DFT results

| crystal | symmetry | system | functional | result |
|---|---|---|---|---|
| NdCrOS2 | No. 12 | temperature: 600 K | r2SCAN meta-GGA | lattice contribution to the thermal conductivity along a within one grain of size 100 nm 2.5 W/mK; intragranular κ_lat along the b axis (grain size 100 nm) 4.6 W/mK; single-grain lattice thermal conductivity κl (c axis, 100 nm grain) 2.0 W/mK |
| BiTiRuO6 | P312 | - | r²SCAN and HSE06 | C11 274 GPa; C12 125 GPa; C13 105 GPa; C33 169 GPa; C44 74.3 GPa; C15 21.4 GPa |